First-principles data

* surface reaction SiCl4* → SiCl3* + Cl* on the (110) face of CsCl-type RuSi with mixed Ru–Si termination and 3.1 preadsorbed PF3 per nm², surface cell area 0.97 nm²: harmonic transition-state theory on RPBE//rev-vdW-DF2 (remark: DFT didn't follow the whole path; may be too fast, as any rise to the separated fragments isn't counted; the reactant is unbound in this method, so this means little) log10(kf/s⁻¹) at 200 °C -10.1, log10(kf/s⁻¹) at 300 °C -6.2, log10(kf/s⁻¹) at 400 °C -3.5
* tantalum metal (Ta) (space group Im-3m), pure shear stress on the (123) plane in the [-1-11] direction: RPBE shear stress (true) at 1.4% applied shear strain 0.73 GPa, shear stress (true) at 3.5% applied shear strain 1.85 GPa, shear stress (true) at 7% applied shear strain 3.59 GPa, shear stress (true) at 10.5% applied shear strain 4.89 GPa, shear stress (true) at 14% applied shear strain 5.53 GPa
* a bilayer of MoSSe (S-Mo-Se from the bottom) on MoSSe (Se-Mo-S from the bottom) sliding from AbA BcB to AbA CaC stacking, at -2% biaxial strain, sites lettered from the bottom, anions in capitals: r²SCAN+rVV10 (remark: not checked against measurements) a (constrained to the lattice constant of an identically strained monolayer) 3.171 Å, magnitude of the electrostatic potential step across a lone MoSSe layer on this lattice 0.759 V, shift in the vacuum electrostatic potential step, Δ(V_above − V_below) 120.7 mV, half the magnitude of the change in 2D out-of-plane polarization on switching 0.534 pC/m, interlayer cohesive energy 22.10 meV Å⁻², activation energy for interlayer sliding 14.70 meV per unit cell
* boron arsenide (BAs) (space group F-43m), under uniaxial tension along [211], all other stress components relaxed: HSE06 on r²SCAN geometries (remark: on a coarse k-mesh that may miss the band edges) band gap at the r2SCAN maximum stress 0.88 eV